Computed values

Crystal	Symmetry	Case	observed	Functional	Result
Cu2CdGeSe3Te	Cm	+0.5% uniaxial strain along [010]	-	GW (G0W0@r²SCAN)	calculated E_g (direct) 0.279 eV
InAl2NP2	I-4m2	-3% uniaxial strain along [001]	-	TPSSh	calculated E_g (direct) 1.190 eV
AgHg2InS4	I-42m	-	-	HSE12s	calculated E_g (direct) 1.012 eV
GaBP2	P-4m2	+0.8% uniaxial strain along [100]	-	HSE06	calculated E_g (direct) 1.424 eV
CaTiN2	P4/nmm	using the CaHfN2 cell parameters	-	r²SCAN	calculated E_g (direct) 1.274 eV
boron monoselenide	R-3m	(0001) plane strained biaxially by +2%, remaining dimensions unchanged	-	HSE06+D3(BJ)	calculated E_g (direct) 3.717 eV
GaVO4	I-4	-	-	HSE06	calculated E_g (direct) 5.467 eV
BeZn3Te4	P-43m	-1.5% isotropic strain within the (001) plane	-	BLYP+D3(BJ)-ATM	calculated E_g (direct) 1.826 eV
CsZnAs	P-6m2	-	-	HSE06	calculated E_g (direct) 1.126 eV; hole conductivity effective mass (directional harmonic mean) 0.201 m₀; G_H 21.69 GPa; Hill Young's modulus E_H 53.89 GPa; second-order elastic constant C11 88.05 GPa; second-order elastic constant C12 27.25 GPa
RbLi2YCl6	R-3	-	-	LDA	calculated E_g (direct) 5.179 eV
Cs5AuO2Se	P4/mmm	on the lattice of Cs5AuO2Te	-	HSE06	calculated E_g (direct) 2.263 eV
cadmium sulphide	P4_2/mnm	uniaxial [110] strain of -1.2%	unstrained CdS (wurtzite, P63mc): band gap = 2.53 eV (300 K)	evGW@r²SCAN	calculated E_g (direct) 2.612 eV